formula  case  theory  remark  core-level Al 2p3/2 binding energy (from the vacuum level of the adsorbate-free surface, calibrated to one measured line) [eV]
pristine α-Al2O3(0001)  surface Al atom (bonded to 5 O; 1.7 Å below the adsorbate-free surface's top heavy atom) beside the adsorbed product of the step WF5* → WF4* + F* (earlier: WF6 dissociates at its bond to F), adsorbate coverage of 0.73 per nm²  HSE06 ΔSCF on r²SCAN+rVV10 geometries  its lab check passed, but had no case like this; its calibration, in a metal, may not carry over; the product may have lower forms  79.48